DFT results

compound  system  method  Ge-F distance at the transition state (a bond that the reaction forms) [Å]  Ge-H distance at the transition state (a bond that the reaction forms) [Å]  F-H distance at the transition state (a bond that the reaction breaks) [Å]  Ge-Ge distance at the transition state (a bond that the reaction breaks) [Å]  lower bound on the transition state's imaginary frequency [cm-1]
Ge(100)-(2×1), with one H on each dimer atom  etch step (*Ge)2(*GeH)Ge(OH) + HF(g) → (*Ge)(*GeH)GeF(OH) + *GeH (HF breaking the Ge-Ge back bond), 1.28 nm² cell  r2SCAN+rVV10  2.06  1.86  1.12  3.11  500